Calculated properties

## C₂H₁₀AlB₅N₂O₁₀ (space group Pc, #7)
r²SCAN+rVV10 results
electron mass (at 17° from a): 2.0 m_e
electron mass (across that direction): 0.98 m_e

## Cd3GeSe2F6 (space group C2/m)
r²SCAN results
electron mass (along b): 0.28 m_e
electron mass (at 9° from the normal to the ab plane): 0.33 m_e
electron mass (at 9° from a): 0.39 m_e

## RbGaPH (space group P3m1)
r²SCAN results
electron mass (in the ab plane): 0.13 m_e
electron mass (along c): 0.56 m_e

## Rb₂PrTmS₄ (space group P2/m, #10)
r²SCAN+rVV10 results
electron mass (along b): 0.44 m_e
electron mass (at 8° from the normal to the bc plane): 0.59 m_e
electron mass (at 8° from c): 0.80 m_e

## NpB₁₂H₁₂ (space group P1, #1)
r²SCAN results
electron mass (at 15° from the normal to the ab plane): 21 m_e
electron mass (at 17° from the normal to the ac plane): 36 m_e

## C₂₈H₂₂N₄O₂ (space group P-1, #2)
r²SCAN+rVV10 results
electron mass (at 21° from [111]): 3.3 m_e
electron mass (at 29° from [1−1−1]): 8.8 m_e

## BiNbO4 (space group P-1)
r²SCAN results
electron mass (at 22° from the normal to the ab plane): 1.1 m_e
electron mass (at 4° from b): 2.1 m_e
electron mass (at 21° from the normal to the bc plane): 2.8 m_e

## Li3CrPu2S6 (space group C2/m)
r²SCAN results
electron mass (along b): 2.0 m_e
electron mass (along a): 2.6 m_e

## BePuF5 (space group C2/c)
r²SCAN results
electron mass (at 2° from [101]): 20 m_e

## Na₂CuHgBr₆ (space group P1, #1)
r²SCAN+rVV10 results
electron mass (at 11° from [011]): 5.6 m_e
electron mass (at 10° from [01−1]): 20 m_e

## epsilon-Bi₂O₃
r²SCAN results
electron mass (along b): 0.42 m_e
electron mass (along a): 0.66 m_e
electron mass (along c): 0.89 m_e

## LaC₂AtO₆ (space group C2/c, #15)
r²SCAN results
electron mass (at 6° from [101]): 2.9 m_e
electron mass (at 7° from [10−1]): 9.6 m_e
electron mass (along b): 9.8 m_e

## langasite-type Ca₃Al₃NbSi₂O₁₄
r²SCAN results
electron mass (along c): 1.3 m_e

## NaAgInF₆ (space group P4₂nm, #102)
r²SCAN results
electron mass (in the ab plane): 13 m_e
electron mass (along c): 42 m_e

## NaHfAsSe (space group R3m, #160)
r²SCAN results
electron mass (in the ab plane): 0.43 m_e
electron mass (along c): 1.3 m_e

## Na₂MgSe₂ (space group Ibam, #72)
r²SCAN+rVV10 results
electron mass (along c): 0.23 m_e
electron mass (along a): 0.24 m_e
electron mass (along b): 0.27 m_e

## CsSi₃As₃ (space group Pbam, #55)
r²SCAN+rVV10 results
electron mass (along c): 0.14 m_e
electron mass (along b): 2.5 m_e
electron mass (along a): 6.9 m_e

## Fe₂PdCl₈ (space group C2/m, #12)
r²SCAN+U+rVV10 results
electron mass (along b): 9.9 m_e

## Li₆Zr₂O₇ (space group C2/c, #15)
r²SCAN results
electron mass (normal to the bc plane): 0.67 m_e
electron mass (along b): 1.2 m_e
electron mass (along c): 1.6 m_e

## KEuPS₄ (space group Pnma, #62)
r²SCAN+rVV10 results
electron mass (along b): 0.55 m_e
electron mass (along c): 0.97 m_e

## Eu(BH₄)₂ (space group Fdd2, #43)
r²SCAN results
electron mass (along c): 0.44 m_e
electron mass (along a): 0.56 m_e
electron mass (along b): 1.1 m_e

## GaPaMoO6 (space group P42nm)
r²SCAN results
electron mass (in the ab plane): 11 m_e
electron mass (along c): 15 m_e

## K₆CdTe₄ (space group P6₃mc, #186)
r²SCAN+rVV10 results
electron mass (in the ab plane): 0.30 m_e
electron mass (along c): 0.38 m_e

## Cd₂PdBr₈ (space group C2/m, #12)
r²SCAN+rVV10 results
electron mass (at 23° from [101]): 5.5 m_e
electron mass (along b): 7.3 m_e
electron mass (at 15° from [10−1]): 8.9 m_e

## KMgInCl₆ (space group P-31c, #163)
r²SCAN+rVV10 results
electron mass (in the ab plane): 0.91 m_e
electron mass (along c): 1.5 m_e

## CsLiSeO₄ (space group P31c, #159)
r²SCAN results
electron mass (in the ab plane): 0.67 m_e
electron mass (along c): 0.64 m_e

## PbCdOS (space group P6₃mc, #186)
r²SCAN results
electron mass (in the ab plane): 0.37 m_e
electron mass (along c): 0.55 m_e

## MoF5 (space group C2/c)
r²SCAN+U+rVV10 results
electron mass (along [101]): 2.5 m_e
electron mass (along b): 21 m_e
electron mass (at 19° from [10−1]): 40 m_e

## Ba₃CaTe₄ (space group P2/c, #13)
r²SCAN+rVV10 results
electron mass (at 2° from [101]): 0.38 m_e
electron mass (along b): 0.39 m_e
electron mass (at 2° from [10−1]): 0.41 m_e

## K₃SnSe₃ (space group P2₁/c, #14)
r²SCAN+rVV10 results
electron mass (at 9° from the normal to the bc plane): 0.91 m_e
electron mass (along b): 1.1 m_e
electron mass (at 9° from c): 3.7 m_e

## LiTiSi2O6 (space group C2/c)
r²SCAN+U results
electron mass (at 5° from the normal to the ab plane): 11 m_e
electron mass (along b): 14 m_e
electron mass (at 5° from a): 14 m_e

## CuFeRhS₄ (space group P4₁22, #91)
r²SCAN results
electron mass (in the ab plane): 0.66 m_e
electron mass (along c): 1.5 m_e